Calculated properties

We ran harmonic transition-state theory on RPBE//rev-vdW-DF2 on the dissociation step *CCHOH → *CHC + *OH on the (0001) facet of Ru and found that its log10 of the forward rate constant in s⁻¹ (200 °C) is 4.4, its log10 of the forward rate constant in s⁻¹ (300 °C) is 5.9, its log10 of the forward rate constant in s⁻¹ (400 °C) is 7.0 and its log10 of the backward rate constant in s⁻¹ (300 °C, per site at unit coverages) is 3.3.
When Ru5Nb3B2 (space group P4/mbm) (DFT-r2SCAN optimised crystal structure) is calculated with r2SCAN + Boltzmann transport with a constant relaxation time (remark: this method missed its lab check on Hall coefficients for a constant mean free path; so anisotropic that a polycrystal's value can lie far from the mean), the ordinary weak-field Hall coefficient at 295 K (negative if electron-like) (field along a) is 0.155 ×10⁻¹⁰ m³/C, the ordinary weak-field Hall coefficient at 295 K (negative if electron-like) (field along c) is 51.9 ×10⁻¹⁰ m³/C and the ordinary weak-field Hall coefficient at 295 K (negative if electron-like) (averaged over directions) is 17.4 ×10⁻¹⁰ m³/C.
We ran r2SCAN on an In atom (bonded to 6 O at 2.13 to 2.37 Å) in amorphous In-Ga-Zn oxide (In:Ga:Zn = 1:1:2) (defect-free, quenched sample 3) (remark: such values missed their lab check, which had only other elements; a learned potential made the glass) and found that its quadrupole coupling C_Q of ¹¹⁵In is -125 MHz and its field-gradient asymmetry η is 0.71.
We ran transition-state theory on r2SCAN+rVV10 on the reaction HfCl3* → HfCl2* + Cl* (further dissociation; following HfCl4 → HfCl3* + Cl*; the grafted Hf is bonded to three O of the surface) on bare amorphous InGaZnO4 (1.16 nm² cell) (remark: not checked against measurements; one patch of a glass that a learned potential made; other bonds change too) and found that its log10 of the rate constant of crossing the barrier in s⁻¹ (100 °C) is 7.8, its log10 of the rate constant of crossing the barrier in s⁻¹ (200 °C) is 8.7, its log10 of the rate constant of crossing the barrier in s⁻¹ (300 °C) is 9.2 and its log10 of the rate constant of crossing the barrier in s⁻¹ (400 °C) is 9.6.
When an unsupported (0001) nanosheet of 2 cation layers taken from the wurtzite polymorph of ZnO (P6_3mc) (2×2 in-plane supercell, A = 36 Å², 2 OH⁻ added to the positive termination and an equal number of H⁺ to the negative one) is calculated with HSE06 on r2SCAN+rVV10 geometries (remark: not checked against measurements; sensitive to the arrangement of H), the vacuum level at the polarization's positive face minus that at its negative face is -1.08 eV.
When the reaction GeCl3(O2CH)(g) + e⁻ → GeCl2(O2CH)⁺(g) + Cl⁻(g) + e⁻ is calculated with ωB97M-V//ωB97X-D3(BJ) (remark: not checked against measurements), the thermochemical threshold energy at 0 K is 7.77 eV.
We ran r2SCAN+rVV10 on the etch step (*Si)SiF3 + *Si-F → *Si + *Si + SiF4(g) (SiF4 leaving, with a neighbour's F; once the site has reacted with 2 F2) on (2×1) Si(100) with F on every dimer atom, one each (in-plane supercell area: 1.18 nm2) (remark: not checked against measurements) and found that its reaction energy (to the adsorbed products, before desorption) is 0.49 eV.
When one Mo adatom on strained Ir(111) (εxx = εyy = +1.5%) is calculated with PBEsol (remark: the same calculation in r2SCAN+rVV10 missed its lab check on metal adatoms), the adsorption energy from the free atom (negative if bound) is -6.079 eV.
When B on Si's site next to Mg on Si's site in alpha-quartz SiO2 (space group P3221) (charge -1, C1 symmetry, local vibrational mode: the 2nd highest of 4) is calculated with HSE06 at r2SCAN's lattice (remark: its lab check passed, but had no case like this), the harmonic wavenumber is 1386 cm-1.
When the reaction C2H5O* → C2H4O + H* at a full inhibitor layer of ethanol (bound by EtOH + OH* → C2H5O* + H2O; 3.4 per nm²) on amorphous MoO3 with an OH density of 4.1 nm⁻², as a model of native Mo oxide (1.46 nm² periodic slab model) is calculated with transition-state theory on rev-vdW-DF2//r2SCAN+rVV10 (remark: r2SCAN+rVV10 missed its lab check on layers' densities and losses; an upper limit; from a constrained structure, not a true saddle; one patch of a glass that a learned potential made; the loss may only thin the layer; with estimated vibrations), the log10 of the net rate per site in s⁻¹, ignoring competing reactions (150 °C) is 0.8, the log10 of the net rate per site in s⁻¹, ignoring competing reactions (250 °C) is 3.2, the log10 of the net rate per site in s⁻¹, ignoring competing reactions (350 °C) is 4.9 and the log10 of the net rate per site in s⁻¹, ignoring competing reactions (450 °C) is 6.1.
We ran r2SCAN+rVV10//rev-vdW-DF2 on the (010) surface of ScSi (space group Cmcm) (outer planes as cut: Si/Si/Sc/Sc at depths of 0.0/1.6/2.2/4.4 Å, axes: 4.0 × 9.9 × 3.7 Å) (remark: not checked against measurements) and found that its work function is 5.60 eV.
We ran ωB97M-V//ωB97X-D3(BJ) on gaseous WF2 (name: tungsten difluoride) (remark: the singlet is spin-contaminated, so the true gap is probably about twice this; a ground state's spin is unsure) and found that its electronic energy of the singlet relative to the triplet is 0.35 eV.
When diffusion of the Si self-interstitial along the coincidence interface of Si-terminated CoSi2(111) with Ru(0001) (surface cell ratio 7:13, misorientation 5.2°, Ru strain ε1 = 2%, ε2 = 2%) is calculated with RPBE (remark: the same calculation in r2SCAN missed its lab check; an idealized interface; metastable, as the host can rebuild around the defect; the defect's lowest form includes an antisite, and might come apart), the segregation energy from the same defect in bulk CoSi2 (negative if bound) is -1.50 eV.
We ran r2SCAN on HSE06 geometries on the (F_i–F_i) defect complex in 4H-SiC (4H polytype, charge -1, spin 1/2, about Cs symmetry, nucleus: Si with 4 C at 1.85 to 1.89 Å, 4.41 Å from the atom with the most spin) (remark: this charge is never the stable one; the isotropic part lacks core polarization) and found that its isotropic ²⁹Si hyperfine coupling a is -8.82 MHz and its axial ²⁹Si hyperfine coupling b (A∥ = a + 2b) is -1.19 MHz.
We ran r2SCAN on Cd_Hf in m-HfO2 (charge -2, atom: Hf with 7 O at 1.95 to 2.30 Å, 3.9 Å from the defect) and found that its Bader charge of Hf (ground state) is 2.62 e and its change in the Bader charge of Hf (from the perfect crystal) is -0.03 e.
When gaseous MoO2(Me-amd)⁻ (singlet, anion of: (N,N'-dimethylacetamidinato)dioxomolybdenum) is calculated with ωB97X-D3(BJ), the Hirshfeld charge on the Mo atom is 0.48 e, the Hirshfeld charge on each O atom is -0.54 e and the Hirshfeld charge on the N,N'-dimethylacetamidinato ligand is -0.38 e.
When an O atom (bonded to 2 In and 1 Zn at 1.95 to 2.13 Å) in amorphous In-Zn oxide (In:Zn = 1:3) (defect-free, quenched sample 3) is calculated with LAK on r2SCAN geometries (remark: such values missed their lab check; a learned potential made the glass), the quadrupole coupling C_Q of ¹⁷O is -3.10 MHz.
When the gas-phase reaction BF3(NCMe) → BF3 + MeCN (NCMe: acetonitrile) is calculated with PBE0-D3(BJ) (remark: this method missed its lab check), the bond dissociation enthalpy at 298 K is 33.2 kJ/mol and the reaction entropy at 298 K and 1 bar is 136 J/(mol K).
When initially bare Cu(111), after adsorbing 27.3 H per nm² (0.66 nm² cell) is calculated with r2SCAN+rVV10 (remark: a rebuilt layer, which a real surface needn't reach; from a provisional projection), the mean ICOHP of the intact back bonds to Cu before the modification (surface Cu bonded to 4 H of the added atoms) is -0.87 eV and the mean ICOHP of the intact back bonds to Cu after the modification (surface Cu bonded to 4 H of the added atoms) is -0.54 eV.
We ran r2SCAN+rVV10//rev-vdW-DF2 on H atom transfer from adsorbed CH2CH to the Si-terminated (112) surface of tetragonal MoSi2, leaving C2H2* (remark: not checked against measurements) and found that its reaction energy (each species adsorbed separately) is -0.23 eV.
We ran LDA on monoclinic (P21/c) HfO2 with Al on 12.5% of cation sites and F on 6.25% of anion sites (fully relaxed Hf28Al4O60F4 supercell, one special quasi-random structure) and found that its mean static permittivity (at fixed strain) is 16.8, its lowest principal static permittivity (at fixed strain) is 14.2, its middle principal static permittivity (at fixed strain) is 17.4 and its highest principal static permittivity (at fixed strain) is 18.8.
When the gas-phase dissociation SiH3(dmae) → SiH3 + dmae (dmae: 2-dimethylaminoethoxo) is calculated with PBE0-D3(BJ)//ωB97X-D3(BJ) (remark: not checked against measurements), the bond dissociation energy at 0 K is 4.39 eV.
When an O atom (bonded to 3 Ga and 1 Zn at 1.88 to 2.10 Å) in amorphous ternary oxide containing gallium and zinc in a mole ratio of 1 to 2 (defect-free, melt-quenched sample 2) is calculated with LAK on r2SCAN geometries (remark: such values missed their lab check; a learned potential made the glass), the quadrupole coupling C_Q of ¹⁷O is 2.07 MHz.
When Rh3W (space group P6_3/mmc) (DFT-r2SCAN optimised crystal structure) is calculated with r2SCAN with spin–orbit coupling, the ballistic conductance per area (across the (0001) plane) is 0.756 ×10¹⁵ S/m², the ballistic conductance per area (across the (10-10) plane) is 0.631 ×10¹⁵ S/m², the ballistic conductance per area (across the (11-20) plane) is 0.622 ×10¹⁵ S/m² and the ballistic conductance per area (across the (10-11) plane) is 0.768 ×10¹⁵ S/m².
We ran r2SCAN+rVV10//rev-vdW-DF2 on Ti adlayer on the mixed N/Ti-terminated TiN(100) surface (periodic surface cell of 1.07 square nanometres) (remark: not checked against measurements; may include the slab's own magnetism; the program warned about an electronic state) and found that its mean formation energy per adsorbate (14.9 per nm², against Ti(s)) is 0.18 eV.
We ran r2SCAN with HSE06 band edges on Zr_Hf in HfSiO4 (space group I4_1/amd) (optimal growth conditions for doping, Zr at -9.29 eV and Hf at -9.45 eV on a chemical-potential scale where the pure elements are 0) (remark: not checked against measurements) and found that its formation energy with Fermi level at valence band top (charge 0) is 0.00 eV, its formation energy with Fermi level at valence band top (charge -1) is 6.51 eV and its formation energy with Fermi level in mid gap is 0.00 eV.
When an extra Ga atom in organosilicate low-k glass (SiCOH) with one methyl group bonded to each Si (midgap Fermi level) is calculated with r2SCAN+rVV10 on r2SCAN geometries (remark: not checked against measurements; the glass is a bond-switching model), the most stable charge state is 1 e.
We ran r2SCAN with spin–orbit coupling + Boltzmann transport with a constant mean free path on GaZnY (space group P6_3/mmc) (DFT-r2SCAN optimised crystal structure) (remark: not checked against measurements) and found that its transverse orbital magnetoresistance Δρ/ρ (averaged over three axes, with field times mean free path at 100 T nm) is 2.4 %, its transverse orbital magnetoresistance Δρ/ρ (averaged over three axes, with field times mean free path at 1000 T nm) is 55 %, its longitudinal orbital magnetoresistance Δρ/ρ (averaged over three axes, with field times mean free path at 100 T nm) is 0.59 % and its longitudinal orbital magnetoresistance Δρ/ρ (averaged over three axes, with field times mean free path at 1000 T nm) is 10 %.
We ran HSE06//r2SCAN+rVV10 on initially bare GaN(10-10), after replacing 4.1 N per nm² by 3 Cl each (in-plane supercell area: 0.99 nm2) (remark: a rebuilt layer, which a real surface needn't reach) and found that its highest occupied level of the slab's upper half (relative to vacuum) is -7.74 eV and its lowest unoccupied level of the slab's upper half (relative to vacuum) is -4.12 eV.
When RhCl(PF3) adsorbed on Rh(111) with an N precoverage of 6.0 nm⁻² (periodic surface cell of 1.01 square nanometres) is calculated with RPBE//rev-vdW-DF2 (remark: the same calculation in rev-vdW-DF2 missed its lab check on clean surfaces; the layer has a lower arrangement that the search missed), the formation energy (against Rh(s), HCl(g), HF(g), PH3(g) and H2(g)) is -1.57 eV and the change in adsorption energy from the clean surface (positive if weaker) is 0.27 eV.
We ran r2SCAN-D4//ωB97X-D3(BJ) on the gas-phase reaction e + CH2F2 → CHF2 + H⁺ + 2e and found that its thermochemical threshold energy at 0 K is 17.66 eV.
We ran r2SCAN+rVV10 on the reaction Ga* + 3 F* + 3 HCl(g) → Ga vacancy + GaCl3(g) + 3 HF(g) at a top Ga atom (originally bonded to 3 F and 2 O) on fluorinated β-Ga2O3(010), θ(F) = 11.6 nm⁻² (in-plane supercell area: 1.37 nm2) (remark: this method missed its lab check on which materials etch; the surface is metastable, as it has a lower form) and found that its overall reaction energy per atom removed is 3.83 eV.